cubic Ac3Se4(310) surface in I-43d; r2SCAN; surface energy: 0.65 J/m2
Fe3C-type Pt3Si(031) surface; r2SCAN; surface energy: 1.63 J/m2
orthorhombic GaNi2La2(100) surface in Immm, no spin; r2SCAN; surface energy: 0.90 J/m2
monoclinic Al5Ga2Co8Y9(10-1) surface in Pm; r2SCAN; surface energy: 1.30 J/m2
tetragonal Ga2Mg29Te32(100) surface in P-42m; r2SCAN+rVV10; surface energy: 0.72 J/m2
monoclinic ThCo2PrLaSrO8(11-1) surface in Cm; r2SCAN (remark: may be polar); surface energy: 1.03 J/m2
Ti2TaO3 in P-62m, (11-20) surface; r2SCAN; surface energy: 1.37 J/m2
Co2NiSi6 in Immm, (051) surface, no spin; r2SCAN; surface energy: 1.75 J/m2
orthorhombic B4As3P(120) surface in Pmn21; r2SCAN+rVV10; surface energy: 1.62 J/m2
hexagonal Pd2CaB(10-10) surface in P6222; r2SCAN; surface energy: 1.36 J/m2
Mg5InAl9Te20 in I-4, (100) surface; r2SCAN+rVV10; surface energy: 0.55 J/m2
rhombohedral NdBa2SbO6(2-1-13) surface in R-3; r2SCAN; surface energy: 1.34 J/m2
orthorhombic Sn5Al3Ir8Ta8Li3(142) surface in Pmm2; PBEsol (remark: may be polar); surface energy: 2.39 J/m2
orthorhombic Sn2InCuCo2Ta2Ti(031) surface in Imm2, no spin; r2SCAN (remark: may be polar); surface energy: 2.00 J/m2
orthorhombic FeLuO3(120) surface; r2SCAN+U; surface energy: 1.57 J/m2
tetragonal Ga6PtLa(112) surface in P4/mmm; r2SCAN; surface energy: 1.03 J/m2